DFT results

| Formula | Symmetry | Case | Theory | Remark | Result |
|---|---|---|---|---|---|
| hydrogenated amorphous silicon carbide (a-SiC:H, 42 at.% H, Si$_{40}$C$_{44}$H$_{60}$ cell) | - | reaction Si-C + HCl → Si-Cl + H-C of one molecule with one Si-C bond, at one 1.92 Å bond picked as typical, with the attacked Si bonded to 4 C, and the leaving C to 2 H and 2 Si at angles of 103°, 109° and 120° to the bond | r2SCAN on r2SCAN+rVV10 geometries | barely checked against measurements; the glass is a bond-switching model; probably about 0.2 eV too low, to judge by coupled cluster on molecules | saddle-point energy (isolated molecule + pristine glass taken as zero) 3.12 eV; energy barrier relative to the most stable pre-reaction complex at the bond 0.43 eV |
| Pt(CH$_{2}$CHCH$_{2}$)* + H* -> Pt* + CH$_{3}$CHCH$_{2}$* on platinum(111) | - | - | r2SCAN+rVV10//rev-vdW-DF2 | the same calculation in rev-vdW-DF2 missed its lab check; the saddle is only one stage's, and another may be higher; DFT didn't follow the whole path | ΔE‡ from the separately adsorbed reactants 1.01 eV |
| diamond cubic Si | Fd-3m | B on Si's site next to interstitial Ni, charge 0, spin 1/2, about Cs symmetry, nucleus: Si with 4 Si at 2.36 to 2.44 Å and 1 Ni at 2.44 Å, 2.44 Å from the atom with the most spin, mean of 2 alike | PBEsol on HSE06 geometries | another electronic state than HSE06's | net spin within the atom's Voronoi cell 0.021 electrons |
| O out-diffusion at the Si/Ti-terminated C54-TiSi$_{2}$(131) surface | - | axes a < b < c, the most weakly bound atom of an adsorbed layer of 5.4 O atoms/nm² (4 per cell), with the others left on the surface, from its most stable site 2.15 to 4.3 Å deep to that up to 2.15 Å deep | r2SCAN+rVV10 + harmonic transition-state theory on rescaled rev-vdW-DF2 geometries and vibrations | not checked against measurements | log₁₀(k/s⁻¹) at 200 °C 12.2; log₁₀(k/s⁻¹) at 300 °C 12.3; log₁₀(k/s⁻¹) at 400 °C 12.4 |
| reaction Ir(MeCp)(cod)* + O* → Ir(MeCp)* + cyclo[CH(O)CH2CH2CHCHCH2CH2CH]* on Ir(111) precovered with 5.0 O per nm² | - | 1.61 nm² cell, cod: 1,5-cyclooctadiene | RPBE//rev-vdW-DF2 | the clean surface's value is doubtful; DFT didn't follow the whole path; the clean surface's cell may differ in width | difference in gas-referenced transition-state energy between the covered and clean surfaces (covered − clean) 0.30 eV |
| corundum (Al$_{2}$O$_{3}$) | - | Hf$_{\mathrm{Al}}$–Mg$_{\mathrm{Al}}$ complex, charge -1, spin 1/2, about C3 symmetry, nucleus: O with 4 Al at 1.86 to 1.98 Å, 3.37 Å from the atom with the most spin, mean of 3 alike | r2SCAN on HSE06 geometries | - | nuclear quadrupole coupling constant of ¹⁷O 2.21 MHz; net spin within the atom's Voronoi cell 0.029 electrons |
| CuAu-I ordered InGaAs$_{2}$ | - | Au$_{\mathrm{Ga}}$ defect, net spin 0 μB at charge 0 and 1 μB at charge -1 | r2SCAN | the spin is unsure; such values missed their lab check | emission linewidth at 0 K for hole capture by the -1 charge state 0.07 eV |
| gas-phase ion-pair formation e⁻ + Pt(CO)3(PMe3) → Pt(CO)2(PMe3)⁻ + CO⁺ + e⁻ | - | - | ωB97M-V//ωB97X-D3(BJ) | not checked against measurements | 0 K thermochemical threshold energy 14.49 eV |
| MoC | P-6m2 | vacancy-mediated migration of Rh, on C's site, paired with a vacancy of C, rich limits set by the pure elements or spontaneous vacancies, ignoring other compounds | PBEsol on r2SCAN geometries | the same calculation in r2SCAN missed its lab check; an upper bound; diffusion in real samples may be far faster | diffusion activation energy at the equilibrium vacancy concentration under Mo-rich conditions 3.46 eV; diffusion activation energy at the equilibrium vacancy concentration under C-rich conditions 3.91 eV |
| α-phase Ga$_{2}$O$_{3}$ (R-3c) where Ge occupies 1.56% of the Ga sites, dopant density 6.5 × 10²⁰ cm⁻³ | - | periodic array of neutral dopants, at the undoped r2SCAN lattice, no spin-orbit coupling | TASK on r2SCAN geometries | not checked against measurements | M$_{rms}$·V$_{cell}$ for dopant scattering of electrons (q = 0.59 Å⁻¹, states 1.04 eV from E$_{c}$) 90 eV Å³ |
| intermediate in the gas-phase formation of Ga(C$_{2}$H$_{5}$)(CH$_{3}$)$_{2}$ and Al(C$_{2}$H$_{5}$)(CH$_{3}$)$_{2}$ from Ga(C$_{2}$H$_{5}$)$_{2}$(CH$_{3}$) and Al(CH$_{3}$)$_{3}$ via ligand exchange | - | singlet, with both the old and the new bonds | ωB97X-D3(BJ) | - | separation of the aluminum and carbon atoms between which the reaction forms a bond 2.16 Å; Mayer bond order of the Al–C bond formed in the reaction 0.53 |
| reaction cyclo[CCHCHCHCH]* → cyclo[CCCHCHCH]* + H* on Al-terminated Ni$_{2}$Al$_{3}$(10-11) | - | - | RPBE//rev-vdW-DF2 | not checked against measurements | ΔE$_{rxn}$ (species adsorbed separately) -0.24 eV |
| reaction Al(N(CH3)2)3* + ZrCpCl3* → Al(N(CH3)2)3Cl* + ZrCpCl2* on Al-terminated D023-ZrAl3(110) | - | - | harmonic transition-state theory on RPBE//rev-vdW-DF2 | - | lg(k$_{f}$/s⁻¹) at 200 °C, site-normalised, unit coverages -2.1; lg(k$_{f}$/s⁻¹) at 300 °C, site-normalised, unit coverages 0.5; lg(k$_{f}$/s⁻¹) at 400 °C, site-normalised, unit coverages 2.2; log₁₀(k_−1/s⁻¹), reverse step, per site with θ = 1 for each reacting adsorbate, T = 300 °C 1.5 |
| o-HfO$_{2}$ | Pca2$_{1}$ | Si$_{\mathrm{Hf}}$–Ta$_{\mathrm{Hf}}$ complex, charge -2, spin 1/2, about C1 symmetry, nucleus: Ta with 7 O at 1.99 to 2.34 Å, part of the defect and with the most spin | r2SCAN on HSE06 geometries | the electron may be partly the host's own | net spin within the atom's Voronoi cell 0.690 electrons |
| 4H-SiC | P63mc | Sc on Si's site next to Si on C's site, 4H polytype, charge 0, spin 1/2, on the quasi-cubic site of C and the quasi-cubic site of Si, about C3v symmetry, nucleus: C with 4 Si at 1.96 to 1.99 Å and 1 Sc at 2.28 Å, 4.81 Å from the atom with the most spin | r2SCAN on HSE06 geometries | in a test radical the isotropic part was over 25% off the all-electron value | isotropic ¹³C hyperfine coupling constant 1.12 MHz; anisotropic ¹³C HFC A$_{aniso}$ (A∥ = A$_{iso}$ + 2A_aniso) 1.60 MHz |
| β-Ga2O3 | C2/m | Se on O's site, charge +1, spin 1/2, on the O site with 3 Ga at a mean 1.91 Å, about C1 symmetry, nucleus: Ga with 3 O at 1.81 to 1.83 Å and 1 Se at 2.32 Å, 2.32 Å from the atom with the most spin | DD-PBE0 on HSE06 geometries | this charge is never the stable one; the isotropic part lacks core polarization | ⁶⁹Ga isotropic hyperfine coupling -40.9 MHz; axial hyperfine coupling constant b of ⁶⁹Ga (with A∥ = a + 2b) -1.39 MHz |
| lone Re adatom at a B-type step edge on the Re(0001) surface | - | - | RPBE | - | step-foot site energy referenced to the terrace -0.630 eV |
| the reaction CH3OH* → CH2OH* + H* on Mo(321) precovered with 1.2 C6H6 per nm² | - | 1.67 nm² cell | rev-vdW-DF2 | this method missed its lab check on clean surfaces' barriers; any barrier to entering the layer is left out | transition-state energy relative to the gas-phase reactant -0.35 eV |
| N vacancy near the interface of SiO$_{2}$ on the polar faces of GaN | - | 5.9 Å into the GaN from interface 2, the N face, (000-1), of GaN against SiO2, at a site bonded to 4 Ga | HSE06 | one site in one model; not converged with the cell's size; this method missed its lab check | offset ΔQ of the potential energy minima in the configuration coordinate diagram, +3/+1 7.8 amu^½ Å |
| In$_{2}$Te$_{3}$ bilayer of the α-In$_{2}$Se$_{3}$ type, fourfold faces on the outside, going from AbBcA BaCcB to AbBcA CbAaC stacking by sliding | - | sites lettered from the bottom, anions in capitals | r2SCAN+rVV10 | not checked against measurements; a layer's own planes slip at some shifts, so it may keep its form only by symmetry | lattice constant set equal to that of the freestanding monolayer 4.324 Å; electrostatic potential step change (top − bottom, in vacuum) -101.0 mV; switchable out-of-plane polarization P_2D (half the absolute change in dipole per area) 0.447 pC/m; interlayer E$_{bind}$ 16.63 meV/Å²; critical shear stress for interlayer sliding 343 MPa |
| isolated Al adatom on single-layer MoSe$_{2}$ | - | - | rev-vdW-DF2 | the same calculation in r2SCAN+rVV10 missed its lab check on barriers; the program warned about an electronic state | E$_{a}$ for hopping along the fast-diffusion direction 0.200 eV |
| one Nb atom on suspended single-layer 1T-TiS$_{2}$ with a closest-spaced pair of V_S, one per face | - | - | RPBE on r2SCAN+rVV10 geometries | the same calculation in r2SCAN+rVV10 missed its lab check; includes a lasting relaxation of the sheet; the empty opening is metastable | adsorption energy at the most stable site, relative to the isolated atom (positive = bound) 5.65 eV; transition-state energy for penetration relative to the free atom -4.51 eV; relative energy of the deepest site (zero: adatom on pristine sheet) -0.22 eV; E$_{TS}$ for penetration vs. adatom on the pristine sheet 0.92 eV |
| interstitial B at the (211) twin boundary in C11b MoSi2 | - | one solute atom per 0.85 nm² | PBEsol | not checked against measurements | change in ideal work of separation per segregant atom, Rice-Wang thermodynamic model, segregant at its most favourable site on either fracture surface (negative if embrittling) -0.85 eV |
| oxygen interstitial defect in amorphous In-Ga-Zn oxide of metal composition In:Ga:Zn = 2:3:1 | - | at a site where it rests at charge 0 as a peroxide ion, with O bonded to Ga at 1.90 Å, In at 2.16 Å, and O bonded to Ga at 1.94 Å, Zn at 2.18 Å | HISS | a learned potential made the glass; not checked against measurements, and a related check on crystals missed; one site in one model; includes a lasting rearrangement of the glass | (0/-2) CTL below the CBM 1.79 eV; (0/-2) CTL above the VBM 1.77 eV |